harmonic transition-state theory on rev-vdW-DF2 gives the reaction Co(Me-amd)2* → Co(Me-amd)* + Me-amd* on Si-terminated CoSi2(111) precovered with 16.1 Si per nm² (1.49 nm² cell, Me-amd: N,N'-dimethylacetamidinate) (remark: this method missed its lab check on clean surfaces' barriers; the saddle has no imaginary mode on a rigid slab; may be too fast, as any rise to the separated fragments isn't counted) a base-10 logarithm of the forward reaction rate constant in s⁻¹ at 200 °C of 4.9, a base-10 logarithm of the forward reaction rate constant in s⁻¹ at 300 °C of 6.3, a base-10 logarithm of the forward reaction rate constant in s⁻¹ at 400 °C of 7.3 and a reactive sticking coefficient at 300 °C (log10) of 0.0.
rev-vdW-DF2 predicts that the band of the antisymmetric Si-C stretch of CH3 bonded to Si and W (one mode per cell) at the reacting site after the step SiMe3(NMe2) → SiMe3* + NMe2* on bare W(110) surface (1.1 nm² cell) (remark: such values missed their lab check in r2SCAN+rVV10; the product may have lower forms) has a harmonic frequency of 628 cm^-1.
r2SCAN+rVV10 on rev-vdW-DF2 geometries gives an ordered monolayer of the phosphonic acid C12H27O3P (R-PO(OH)2 → RPO3H* + H*, R = dodecyl, H* on a surface anion) on bare hexagonal La2O3(0001) (remark: this kind of calculation missed its lab check; at one density or more, protons moved, so the layer isn't quite the equation's product; at one density or more, includes a rearrangement of the surface) a most stable coverage by energy per molecule (among 2.99, 3.74 and 4.99) of 2.99 molecules/nm².
detailed balance with unit sticking on r2SCAN+rVV10//rev-vdW-DF2 predicts that AlH2F on the Al-terminated (110) surface of D0₂₃ ZrAl3 (remark: the same calculation in rev-vdW-DF2 missed its lab check on binding energies) has a log10 k_des (s⁻¹) at 200 °C of -6.9, a log10 k_des (s⁻¹) at 300 °C of -2.8 and a log10 k_des (s⁻¹) at 400 °C of 0.1.
r2SCAN meta-GGA gives an O atom (bonded to 1 Ga and 2 Zn; 3.50 Å from the defect) at interstitial H (charge -1; as a hydroxyl; nearest metals In at 2.6 Å, In at 2.6 Å, Ga at 2.7 Å, Ga at 2.8 Å and Ga at 3.0 Å) in In-Ga-Zn oxide (amorphous, 1:2:1 metal atomic ratio) (remark: not checked against measurements; a learned potential made the glass; metals trap two of the electrons, and in HSE06 such forms are almost never as stable as charge +1; includes a lasting rearrangement of the glass; without the cell's charged background, about 0.2 eV higher per unit of positive charge; with the core hole its sign may differ) an initial-state chemical shift of the O 1s binding energy from its mean in the defect-free film of -0.13 eV and an O 1s binding energy shift without final-state effects, relative to the same atom in the absence of the defect of 0.10 eV.
HSE06 hybrid DFT predicts that B_N in BN (space group F-43m, cubic) (net spin 1 μB at charge +1 and 2 μB at charge 0) (remark: the spin is unsure; such values missed their lab check) has a Franck–Condon energy E_FC in final charge state +1, from the ground-state geometry of initial charge state 0 of 0.83 eV, a S_HR in charge state +1, from the geometry of charge state 0 of 9.0, an effective phonon energy ħΩ in charge state +1, along the +1/0 configuration coordinate of 84 meV, a Franck–Condon energy E_FC in final charge state 0, from the ground-state geometry of initial charge state +1 of 1.30 eV, a S_HR in charge state 0, from the geometry of charge state +1 of 12 and an effective phonon energy ħΩ in charge state 0, along the +1/0 configuration coordinate of 102 meV.
PBEsol on HSE06 geometries gives a nearest-neighbor H_i–Nb_Hf pair in monoclinic HfO2 (space group P21/c, monoclinic) (charge +1, spin 1/2, about C1 symmetry, nucleus: Hf with 7 O at 2.04 to 2.24 Å, 3.38 Å from the atom with the most spin) a N↑ − N↓ in the atom's Voronoi cell of 0.013 electrons.
DD-r2SCAN + one-dimensional multiphonon theory with HSE06 coupling gives a nearest-neighbor Cl_C–Be_Si pair in 4H-SiC (on the hexagonal site of C and the quasi-cubic site of Si, net spin 1 μB at charge 0 and 0 μB at charge -1) (remark: depends on the cell's size; such values missed their lab check badly, and real capture can be far faster) an electron trapping cross-section at 300 K, direct multiphonon mechanism, trap charge 0 before capture of 2.1e-14 cm².
LAK on r2SCAN geometries predicts that a Zn atom (neighbours O at 1.89 and 1.95 Å; nearest metal Zn at 2.65 Å; 2.07 Å from the defect) with the most spin in its sphere at an O vacancy holding one H (charge 0; as H on metal; the missing O was bonded to 4 Zn; nearest metals Zn at 1.9 Å, Zn at 2.0 Å, Zn at 2.1 Å, Zn at 2.4 Å and Zn at 3.6 Å) in amorphous Ga-Zn oxide (Ga:Zn = 1:5) (remark: a learned potential made the glass; this form is never the stable one in HSE06) has a l = 0 component of the spin population in the atom's PAW augmentation sphere of 0.099 electrons, a p contribution to the atom's net spin in its projector augmented-wave (PAW) sphere of 0.069 electrons and a d-orbital spin population in the atom's PAW sphere of 0.006 electrons.
r2SCAN meta-GGA gives Bi on P's site in MoP (space group P-6m2) (remark: not checked against measurements) a Bi impurity formation energy, referenced to bulk Bi and bulk P of 4.70 eV.
r2SCAN+rVV10 predicts that Bi_Cd in wurtzite CdS (space group P63mc, hexagonal) has a number of unpaired electrons (q = +1) of 0.0 and a number of unpaired electrons (q = 0) of 1.
rev-vdW-DF2 gives SiCl4 adsorbed on Si-terminated tetragonal WSi2(112) precovered with 12.1 O per nm² (1.24 nm² cell) (remark: this method missed its lab check on clean surfaces; the surface itself rearranges; may include a further rebuilding of the surface) an adsorbate binding energy (negative = attractive) of -0.47 eV and a change in adsorbate binding energy from the clean surface (positive = weakened, negative = strengthened) of -0.06 eV.
DFT-LDA gives polar orthorhombic (Pca21) ZrO2 (clamped to the polar phase's (011) plane at +3% biaxial strain, in its own lowest orientation) (remark: not checked against measurements) a shortest lattice parameter of the pseudocubic cell of 5.023 Å, an intermediate pseudocubic lattice parameter of 5.057 Å and a largest pseudocubic lattice parameter of 5.370 Å.
r2SCAN on r2SCAN+rVV10 geometries gives a free-standing (0001) film of 6 cation layers cut from hexagonal (P-3m1) La2O3 (indexed on a 3.9 × 3.9 × 6.1 Å cell, 2×2 cell, bare, doped with 1 Hf for La and 1 N for O per 53 Å² cell, dopants in the outermost cation layer) (remark: not checked against measurements; includes a lasting rearrangement of the host) a solution energy (taking up monoclinic HfO2 and NH3 and giving off hexagonal La2O3 and H2O) of 2.986 eV per Hf and a change in vacuum-level offset upon doping (face nearer the dopants minus far face) of -0.45 eV.
harmonic transition-state theory on optB88-vdW//rev-vdW-DF2 predicts that H2O2* dissociation to 2 OH* on Rh(111) with 1.9 ethylcyclopentadienyl (EtCp) per nm² (1.57 nm² cell) (remark: the same calculation in rev-vdW-DF2 missed its lab check on clean surfaces' barriers) has a base-10 logarithm of the forward reaction rate constant in s⁻¹ at 200 °C of 13.0, a base-10 logarithm of the forward reaction rate constant in s⁻¹ at 300 °C of 13.1, a base-10 logarithm of the forward reaction rate constant in s⁻¹ at 400 °C of 13.1 and a log10 of the reverse rate coefficient in s⁻¹ per surface site at 300 °C, for unit coverages of the reacting species of -11.2.
DD-PBE0 on HSE06 geometries predicts that a nearest-neighbor Li_i–Mg_Si pair in alpha-quartz SiO2 (space group P3221, trigonal) (charge +1, spin 1, about C2 symmetry, nucleus: Si with 4 O at 1.60 to 1.63 Å, 3.69 Å from the atom with the most spin, mean of 2 alike) (remark: the ground state is unsure; the isotropic part lacks core polarization) has an isotropic HFCC of ²⁹Si of 0.96 MHz and a ²⁹Si dipolar hyperfine coupling T (A∥ = a_iso + 2T) of -0.18 MHz.
DFT-LDA predicts that Ga-substituted perovskite SrZrO3 (1 Ga_Zr + 1 H_i per 8 f.u.) (lowest arrangement found, stress-free, space group P1, pseudocubic axes a ≤ b ≤ c) (remark: the same calculation in r2SCAN+rVV10 missed its lab check; the cell is polar, so this may be a frozen ferroelectric's response) has a soft-mode frequency along the a axis of 203 cm^-1, a b-axis soft-mode frequency of 233 cm^-1, a frequency of the c-polarised soft phonon of 208 cm^-1, a fraction of the a-axis ionic permittivity due to the soft mode of 0.10, a relative weight of the soft mode in the phonon part of the permittivity (E ∥ b) of 0.12 and a fractional soft-mode contribution to ε_ion along c of 0.15.
HSE06 on r2SCAN+rVV10 geometries gives wurtzite AlN with Mg on 16.7% of the cation sites and Zr on 16.7% of the cation sites ((0001) film at 0% biaxial strain, one quasi-random Al32Mg8Zr8N48 cell, uniform polarization reversal through the layered hexagonal structure) (remark: not checked against measurements) a polarization switching barrier of 249.9 meV per formula unit.
HSE06 ΔSCF on r2SCAN+rVV10 geometries predicts that a Cl atom (in Cl2HSi; bonded to Si; one of 2 alike) of reacted SiH2Cl2 (split into Cl2H2OSi (with OH from the slab, with no bond to the surface) and H (on Ge)) on dimerized Ge(100) (2×1) fully covered by OH/H pairs, one per dimer, with the OH groups in line along one side of the row (coverage 0.78 per nm²) (remark: its lab check passed, but had no case like this; other products may be lower) has a Cl 2p3/2 binding energy (referenced to the vacuum level of the adsorbate-free surface, calibrated to one measured line) of 204.93 eV.
r2SCAN on r2SCAN+rVV10 geometries gives reacted HBr (split into Br (with no bond to the surface) and H (on N)) on (10-10)-oriented AlN whose outermost Al atoms each carry one NH2 and whose outermost N atoms each carry one H (coverage 1.08 per nm²) (remark: other products may be lower) an E_vac(with adsorbate) − E_vac(without adsorbate) of 1.16 eV.
r2SCAN meta-GGA gives N on O's site next to Sc on Mg's site in MgO (space group Fm-3m) (charge 0) (remark: such values missed their lab check) an O 1s core-electron binding energy shift ΔCEBE referenced to defect-free bulk (initial-state model, mean of 4 atoms at a distance of 2.4 Å from the defect centre) of 0.30 eV, an initial-state ΔE_B(O 1s) w.r.t. perfect crystal (avg. of 4 atoms at r = 3.2 Å from defect center, lower-valued of 2 site types at this r) of -0.09 eV and an O 1s BE(defective) − BE(pristine), initial state only, single atom, higher-valued of 2 kinds of site at 3.2 Å from the defect centre of 0.17 eV.
ωB97M-V/SMD//B3LYP-D4 predicts that the intermediate in aqueous H2PO4⁻ cleavage of the Si-N bond of Si(NH2)2(OH)-NH2, a Si3N4 cluster model (3 further explicit waters, etchant at 1 mol/L, associative path; at this point: adduct) has a Wiberg bond order between the central Si and the leaving N of 0.39, an IAO atomic charge at the Si centre of 1.76 e and an IAO-derived partial atomic charge on the N being displaced of -0.77 e.
RPBE//r2SCAN+rVV10 gives the etch step (*N)2SiF2 + Cl(g) → (*N)SiClF2 + *N• (Cl• breaking the Si-N back bond, from the Si side; once the site has reacted with 1 HF) on amorphous Si3N4 with 4.3 F and 4.3 NH per nm² (at a site where one Si atom starts bonded to F at 1.58, F at 1.58, N at 1.73, N at 1.74 Å, 1.16 nm² cell) (remark: r2SCAN+rVV10 missed its lab check on barriers; a barrierless path may exist; a higher saddle may lie on the way; a lower path may exist; any barrier to the etchant's arrival is left out; its edge-sharing tetrahedra may be unusually reactive; one patch of a glass that a learned potential made; one site of one small amorphous model; semilocal DFT tends to lower or remove radicals' barriers; the product is barely a minimum; the saddle covers only a later part of the step; the saddle covers only part of the step; the surface is metastable, as it has a lower form) a reverse barrier of 0.01 eV.
DD-PBE0 on HSE06 geometries predicts that Mo_i in α-Al2O3 (charge +1, spin 1/2, about Ci symmetry, nucleus: Al with 6 O at 1.84 to 1.97 Å, 3.69 Å from the atom with the most spin, mean of 2 alike) (remark: the isotropic part lacks core polarization) has a ²⁷Al isotropic hyperfine coupling constant of 8.41 MHz and a ²⁷Al dipolar hyperfine coupling b (A_∥ = a_iso + 2b) of 0.81 MHz.
r2SCAN meta-GGA gives a nearest-neighbor O_i–W_In pair in bixbyite In2O3 (charge +1, C1 symmetry, local vibrational mode: the 4th highest of 5, mostly of atoms other than the defect's O) (remark: its lab check passed, but had no case like this) a harmonic vibrational frequency of 676 cm^-1 and a ¹⁸O-labelled mode wavenumber in the harmonic approximation (label replacing the ¹⁶O of the defect) of 673 cm^-1.
r2SCAN+rVV10 gives the reaction Si-N + HCl → Si-Cl + H-N of one molecule with one Si-N bond in amorphous silicon nitride with excess silicon and 13 at.% incorporated H (SiN:H, simulated as Si52N56H16) (at one 1.76 Å bond picked for a low product, with the attacked Si bonded to 1 H, 2 N and 1 Si, and the leaving N to 3 Si at angles of 119° and 125° to the bond) (remark: this method missed its lab check on reaction energies; the glass is a bond-switching model) a Gibbs energy of reaction Δ_rG (25 °C, all partial pressures 1 bar) of -0.37 eV, a Gibbs energy of reaction Δ_rG (400 °C, all partial pressures 1 bar) of 0.22 eV and a Gibbs energy of reaction Δ_rG (900 °C, all partial pressures 1 bar) of 0.97 eV.
HSE06 hybrid DFT predicts that H interstitial defect in the vicinity of the monoclinic ZrO2(001)/a-SiO2 interface (0.7 Å into the amorphous SiO2 from interface 1, bonded to 1 O at charge +1, bonded to 1 Si at charge -1) (remark: one site in one model; its depth differs with its charge; this method missed its lab check) has an effective Hubbard correlation energy U of the defect at charge 0 of -4.21 eV.
PBEsol + non-self-consistent spin-orbit coupling on rescaled r2SCAN geometries gives a self-supporting film (orientation (001), thickness 2.14 nm) of Ru2Al3 (space group I4/mmm, tetragonal) (15 atomic layers, both faces Al-terminated and cut 1.26 Å above the next Ru layer, 300 K, current along [010]) (remark: not checked against measurements) a conductance per unit width in the ballistic limit (Fermi energy shifted by -0.2 eV) of 15.9 G₀/nm, a conductance per unit width in the ballistic limit (Fermi energy shifted by -0.1 eV) of 14.4 G₀/nm, a conductance per unit width in the ballistic limit (Fermi energy shifted by +0.1 eV) of 12.7 G₀/nm and a conductance per unit width in the ballistic limit (Fermi energy shifted by +0.2 eV) of 11.9 G₀/nm.
optB88-vdW//rev-vdW-DF2 predicts that the reaction MoO2(acac)2* → MoO2(CH3C(O)CC(CH3)O)(acac)* + H* on Mo(110) precovered with 14.3 Al per nm² (1.75 nm² cell, acac: acetylacetonate) (remark: the same calculation in rev-vdW-DF2 missed its lab check on clean surfaces' barriers; the barrier may be too high, as the path starts above the reactants' lowest state) has a reaction barrier measured from the adsorbed reactant of 1.11 eV, an E_a,app (from the gas-phase reactant) of -4.29 eV and a coverage-induced shift of the transition-state energy from its clean-surface value, both relative to the gas phase of 0.98 eV.
HSE06 ΔSCF on r2SCAN+rVV10 geometries predicts that a surface Si atom (bonded to O, Si and Ge, and to Cl of the adsorbate; 1.5 Å below the adsorbate-free surface's top heavy atom) beside reacted Cl2 (split into Cl (on Ge) and Cl (on Si)) on Si0.5Ge0.5(100), with OH on each dimer's Si and H on its Ge, on alternate sides of the row (coverage 0.82 per nm²) (remark: one random arrangement of the alloy; other products may be lower) has a Si 2p3/2 binding energy (referenced to the vacuum level of the adsorbate-free surface, calibrated to one measured line) of 105.45 eV and a XPS chemical shift of Si 2p3/2 from the substrate component of 1.71 eV.
RPBE predicts that a 3-atom Nb cluster on bare θ-TaN(0001), ending in Ta (lowest form found, unreacted with the surface) (remark: the same calculation in r2SCAN+rVV10 missed its lab check) has an island binding energy per atom with respect to well-separated adatoms (> 0 if bound) of 0.43 eV, a binding energy of one atom to the rest of the adsorbed cluster, relative to an isolated adatom (positive if bound) of 0.44 eV, an E_form per atom (vs. bulk metal) of 0.35 eV and an E_bind per atom, free-atom reference (positive = stable) of 6.04 eV.
HSE06 hybrid DFT predicts that interstitial W in wurtzite GaN (space group P63mc) (charge +1, spin 1/2, about Cs symmetry, nucleus: W with 3 N at 1.81 to 2.16 Å and 4 Ga at 2.34 to 2.71 Å, part of the defect and with the most spin) (remark: transition-metal guests' couplings missed their lab check; much of the isotropic part may be the PAW potential's error; the PAW potential made test molecules' isotropic parts too large; the orbital term is left out, and may be large; the isotropic part lacks core polarization; in a test radical the isotropic part was over 25% off the all-electron value) has an isotropic hyperfine parameter a for ¹⁸³W of -19.9 MHz.